| Formula | Symmetry | Case | Functional | Areal ballistic conductance for transport normal to the (0001) plane [×10¹⁵ S/m²] | Areal ballistic conductance for transport normal to the (101̄0) plane [×10¹⁵ S/m²] | Areal ballistic conductance for transport normal to the (112̄0) plane [×10¹⁵ S/m²] | Areal ballistic conductance for transport normal to the (101̄1) plane [×10¹⁵ S/m²] |
|---|---|---|---|---|---|---|---|
| Zr₅Sb₃As | P6₃/mcm | cell and coordinates from the r²SCAN meta-GGA | r2SCAN with spin–orbit coupling | 0.463 | 0.334 | 0.336 | 0.431 |